Simulation summary

## L12 CuAu3(111), film thickness 4.6 Å
DFT-PBE results
remark: doubtful
mean density of states in a window of roughly ±0.2 eV centred on EF: 0.234 states/eV per atom

## TiNbO4 (I-4m2, tetragonal)
DFT-PBEsol results
mean density of states in a window of roughly ±0.2 eV centred on EF: 0.572 states/eV per atom
spin polarization ratio near the Fermi energy: 56.77 %
max. atomic spin moment ms: 0.302 μ_B

## hafnium monosilicide(11-20) (P6_3/mmc, hexagonal), film thickness 3.7 Å
DFT-PBEsol results
remark: doubtful
mean density of states in a window of roughly ±0.2 eV centred on EF: 0.466 states/eV per atom

## Li (Im-3m), (110) surface, 7.3 Å film
DFT-r2SCAN results
mean density of states in a window of roughly ±0.2 eV centred on EF: 0.479 states/eV per atom